With DFT (r2SCAN), we obtain for the (20-21) surface of ZnPCl (P63/mmc) a surface energy of 0.5 J/m2.
With DFT (r2SCAN), we obtain for the (110) facet of monoclinic Nb19Ge5 (niobium germanide) (P2/m) a surface energy of 2.3 J/m2.
With DFT (r2SCAN), we obtain for the chalcopyrite AlGaAs2(110) surface a surface energy of 0.8 J/m2.
With r2SCAN+rVV10, we obtain for the (10-14) surface of Sn2P2S6 (R-3) a surface energy of 0.2 J/m2.